Computed values

crystal	space group	system	method	remark	average electron effective mass [m_e]	lab value
spinel CdY2Se4	-	-	GGA-PBE	-	0.15	-
InF3	Pm-3m	-3% biaxial strain in the (110) plane	PW91	-	0.41	-
orthorhombic Sb2Se3	No. 62	biaxially strained by -1% in the (100) plane	LDA	doubtful	0.29	unstrained Sb2Se3 (Pnma): electron mass 2.2 m_e
RbSrI3	Pnma	-	GGA-PBE	-	0.29	-
GeSi4C7	P-6	-	GFN1-xTB (tight binding)	doubtful: it relaxed to a cell whose proportions differ from the given one's by over 8%	0.34	-
Rb4ZnHgCl8	Pm	on the lattice of Cs4ZnHgCl8	GGA-PBEsol	-	0.78	-
monoclinic Cd3ZnSe4	No. 6	+2.4% uniaxial deformation along [100]	r²SCAN	-	0.10	-
BaSc2TiO6	R32	-	rSCAN	-	1.07	-
orthorhombic HfGeSi2O8	No. 44	-	GGA-PBEsol	-	0.37	-
GaAl5As6	Pmm2	-1% uniaxial strain along [010]	GGA-PBEsol	doubtful	0.32	-
rhombohedral LiBiTi2O6	No. 146	biaxially strained by -1.5% in the (0001) plane	GGA-PBE	-	1.82	-
Ca2TiSnO6	P4/mmm	-	optB88-vdW	doubtful	0.68	-
orthorhombic BaPbHfZrO6	No. 47	-2% uniaxial deformation along [010]	GGA-PBEsol	doubtful	0.59	-
tetragonal SrPbZrSnO6	No. 82	-	WC	-	0.42	-
Ba2BiTaO6	I4/m	-	LDA	-	0.53	-
monoclinic GaAl4BN6	No. 8	P = 9 GPa	PBE+D3	-	0.38	-